First-principles data

At the ωB97M-V//r²SCAN+rVV10 level, HfCl4 adsorbed on a full inhibitor layer of butylphosphonic acid (bound by BuPO3H2 + OH* → PC4H10O3* + H2O; 4.7 per nm²) on non-crystalline Ta2O5 with 4.7 surface OH groups per square nanometer (surface cell area 1.27 nm²) (remark: not checked against measurements; one patch of a glass that a learned potential made; the slab has a lower form) shows a molecular adsorption energy, E(surface + molecule) − E(surface) − E(molecule) of -0.57 eV. According to scalar-relativistic LDA, an isolated pair of neutral S and Y atoms (lowest electronic state found, relative to the separate atoms) (remark: not checked against measurements) has an interaction energy at a separation of 1.8 Å of -2.575 eV and an interaction energy at a separation of 2 Å of -5.625 eV. According to ωB97M-V//ωB97X-D3(BJ), the gas-phase ion-pair formation e⁻ + MoO(acac) → MoO⁺ + acac⁻ + e⁻ (acac: acetylacetonato) (remark: not checked against measurements; a ground state's spin is unsure) has a thermodynamic energy threshold E_thr at 0 K of 9.92 eV. At the PBE0-D3(BJ)/SMD//B3LYP-D4 level, the Sc-O bond-breaking step in wet etching of Sc2O3 (modeled by the ScF2(H2O)-OSc(OH)2(H2O) cluster) by liquid water (microsolvated by 3 additional waters, hydrolysis in pure water) (remark: this method missed its lab check; includes the metal's uptake of water; the metal may hold too few waters; forms with a further bridge, which can be much lower, were left out) shows a Gibbs free energy of the reactant complex relative to the separated reactants at 25 °C of -62.0 kJ mol⁻¹, a free energy change from the separate reactants to the Sc-O bond-breaking transition state at 25 °C of -15.8 kJ mol⁻¹ and a relative Gibbs energy of the post-reaction complex (25 °C, separated reactants as zero) of -35.5 kJ mol⁻¹. At the r²SCAN+rVV10 level, the reaction Si-O + H2O → Si-OH + H-O of one molecule with one Si-O bond in Hf2Si2O5N2 glass (scission of a representative 1.7 Å Si–O bond, attacked Si attached to 3 O and 1 N, leaving-group O to 2 Si and 1 Hf at 121° and 127° relative to the scissile bond) (remark: barely checked against measurements; a learned potential made the glass; other bonds change too; probably about 0.2 eV too low, to judge by coupled cluster on molecules; the search is unsure in glasses with a metal; includes the molecule's move from another atom, where it may react more easily) shows an activation energy relative to the molecule's lowest-energy state next to the bond of 2.03 eV. According to DFT-r2SCAN, Ta_Al in rhombohedral aluminium trifluoride has a shortest Ta–F bond length, q = -2 of 2.01 Å and an off-center distance of the Ta dopant, charge state -2 of 0.61 Å. At the DD-r²SCAN level, N_O–H_i in bixbyite diindium trioxide (ground-state configuration in each charge state) (remark: the pair may not be bound; not checked against measurements) shows a (0/+3) thermodynamic transition level above the valence band edge of 1.45 eV, a pressure coefficient of the (+3/0) transition level relative to the valence band maximum of -19 meV/GPa and a shift per unit pressure of the (+3/0) trap depth measured from the conduction band edge, EC − ET of 55 meV/GPa. At the DFT-PBEsol level, the jump of one solute Ti atom into a neighboring Mo vacancy in molybdenum (space group Im-3m) (jump vector (0.5, 0.5, 0.5) in fractional coordinates, jump length 2.73 Å) (remark: not checked against measurements) shows an activation barrier for the jump of 1.13 eV. At the harmonic transition-state theory on r²SCAN+rVV10//rev-vdW-DF2 level, the reaction Ti(CH3CH(CH3)O)2(NH2)* + H* → Ti(CH3CH(CH3)O)(NH2)* + CH3CH(CH3)OH* on N/Ti-terminated TiN(100) (remark: the same calculation in rev-vdW-DF2 missed its lab check on barriers; the saddle is only one stage's, and another may be higher; DFT didn't follow the whole path) shows a log10 of the forward rate constant in s⁻¹ at 200 °C, per site at unit coverages of -6.5, a log10 of the forward rate constant in s⁻¹ at 300 °C, per site at unit coverages of -3.0, a log10 of the forward rate constant in s⁻¹ at 400 °C, per site at unit coverages of -0.6 and a log10 of the site-normalized backward rate constant in s⁻¹ at unit coverages, 300 °C of 9.7. According to r²SCAN+rVV10, a single CuInP2S6-type layer of CuInP2S6 (under +2% biaxial strain, relaxed from a polar initial structure, polarization up) (remark: this method missed its lab check) has a height of the mobile cation above the layer's middle of 1.355 Å. At the r²SCAN+rVV10 level, an F atom (bonded to Ge of the surface; one of 2 alike) of reacted F2 (split into 2 × F (on Ge)) on adsorbate-free Ge(100) with buckled Ge-Ge dimers in a p(2×2) arrangement (at a coverage of 0.78/nm²) (remark: other products may be lower) shows a F(adsorbate)-Ge(surface) bond distance of 1.76 Å and a vertical distance above the highest heavy atom of the adsorbate-free surface of 1.2 Å. According to DFT-PBEsol, the 8-formula-unit perovskite CaTiO3 cell containing 2 Y in place of Ti and 1 vacant O site (most stable configuration found, fully relaxed, P1 symmetry, pseudocubic a ≤ b ≤ c) (remark: the same calculation in r2SCAN+rVV10 missed its lab check; the cell is polar, so this may be a frozen ferroelectric's response) has a frequency of the a-polarised soft phonon of 128 cm-1, a soft phonon frequency for polarization along b of 106 cm-1, a wavenumber of the soft transverse optical phonon polarised along c of 78 cm-1, a soft-mode fraction of the ionic dielectric tensor component ε_ion,aa of 0.07, a Δε_soft/ε_ion along b of 0.08 and a soft-mode dielectric strength normalised to the sum over all polar phonons (E ∥ c) of 0.07. According to DFT-PBEsol, the Ta vacancy on Al/Ta-terminated D022 Al3Ta(112) (ideal bulk termination) (remark: not checked against measurements) has an effective formation energy (stoichiometric bulk reference, 300 °C) of 0.15 eV. At the RPBE level, O_i in gold (at the global minimum of its migration energy profile) (remark: the same calculation in PBEsol missed its lab check) shows a defect relaxation volume of 15.9 Å³. According to PBEsol ΔSCF on r²SCAN+rVV10 geometries, a C atom (in C7H6O; bonded to H, O and C, and to Si of the surface) of reacted benzaldehyde (inserted into a surface Si-Si bond) on Cl-covered Si(100)-p(2×1) with all dimers doubly occupied (one Cl per dimer Si) (at a coverage of 0.85/nm²) (remark: not checked against measurements; other products may be lower) has a core-level C 1s binding-energy shift (relative to C bonded to H, O and C in gaseous benzaldehyde) of -2.01 eV. At the r²SCAN-D4//PBE0-D3(BJ) level, the gas-phase reaction SnH3(NiPr2) → SnH3 + NiPr2 (remark: not checked against measurements) shows a bond dissociation enthalpy (BDE) at 298 K of 215.3 kJ mol⁻¹.